At the r2SCAN level, BaLuP2O8 (P-3m1) ((0001) in-plane biaxial strain of +2%) shows a lattice constant a of 5.464 Å, a lattice constant c of 7.440 Å, a density of 4.336 g/cm³, a mean distance to the nearest neighbour of 1.704 Å, a shortest distance from Lu to its first shell of neighbours of 2.187 Å and a longest distance from Lu to its first shell of neighbours of 2.187 Å.